Computed values

vdW-DF-C09 gives ZrMnPt2(100) (space group I-4m2) (7.8 Å thick film) (remark: doubtful: it includes the strain energy of another functional's geometry) a γ_surf of 2.72 J/m2.